Task: estimate the MACE-MPA-0 (machine-learned potential) result for SnGe (space group R-3m, no. 166) (ε_biax = +1.5% in the (0001) plane).
Answer: energy relative to the unstrained cell 3.156 meV/atom and mean in-plane stress, positive in tension 1.098 GPa

Task: estimate the PET-OMat-S (machine-learned potential) result for Fe3CoPtNi (space group P3m1, no. 156) (ε_biax = -0.75% in the (0001) plane).
Answer: energy relative to the unstrained cell 1.518 meV/atom and mean in-plane stress, positive in tension -2.703 GPa

Task: estimate the PBEsol+D3 result for NaNO2 (space group Imm2) (+2% uniaxial strain along [010], other dimensions held).
Answer: energy relative to the unstrained cell 1.128 meV/atom and uniaxial stress, positive in tension 1.332 GPa

Task: estimate the PET-MAD-S 1.6 (machine-learned potential) result for Al4Ga3As7 (space group R3m, no. 160) (+1.5% shear deformation between [1-100] and [0001]).
Answer: energy relative to the unstrained cell 0.590 meV/atom and shear stress 0.547 GPa